Compound; Symmetry; Case; Theory; Remark; Mean electron effective mass [m_e]
Cd6OTe5; P3m1, trigonal; -; DFT (r2SCAN); -; 0.09
Tl2Rb2TeSe; C2/c, monoclinic; -; DFT (PBEsol); -; 0.44
Sr4N2FI; R-3m; -; AM05; -; 0.31
C16H12N2O8PtS4; P-1; at 6 GPa; r2SCAN+rVV10; -; 1.00
Cs2CaZn2S4; C2/m, monoclinic; +1% uniaxial strain along [010]; r2SCAN+D3(BJ)-ATM; doubtful; 0.50
Pd4Te3SeBr8; Cm, monoclinic; on the lattice of Pd4Te3SeI8; rev-vdW-DF2; doubtful; 1.63
C13H10N4O5; C2, monoclinic; at 0.5 GPa; DFT (LDA); doubtful; 3.48
RbPbRhF6; F-43m, cubic; -; WC; -; 0.78
Hf2Sn2S7Se; P3m1, trigonal; -; rVV10; -; 0.54
Mg3ZnPb2S4Se2; P1, triclinic; -1.5% biaxial strain in the (001) plane; DFT (PBEsol); -; 0.57
C7H5P; Pc, monoclinic; -0.5% uniaxial strain along [010]; r2SCAN+D3(BJ); -; 2.22
bismuth diselenide; P-1, triclinic; -; HSE06+D3(BJ); doubtful; 0.16
Rb2SnH5F; I4mm, tetragonal; -; DFT (PBEsol); -; 0.51
RbCuF6; R-3, rhombohedral; -; PBEsol+D3(BJ); doubtful; 5.46
RuAsSe; P21/c; on the lattice of FeAsSe; DFT (r2SCAN); -; 1.54
Ba4Ti3O10; I4/mmm; on the lattice of Ba4Ge3O10; DFT (r2SCAN); -; 0.67